| Crystal | Symmetry | Case | Method | Result |
|---|---|---|---|---|
| NbRuAl2 | I-4m2 | Ag substituting for Ru, 1 in 8 | PET-OMat-S (machine-learned potential) | substitution energy 1.31 eV |
| NiSi₂ (nickel disilicide) | Fm3̄m | (111) slab, 18.7 Å film | LDA | density of states within about 0.2 eV of the Fermi level 0.314 states/eV per atom |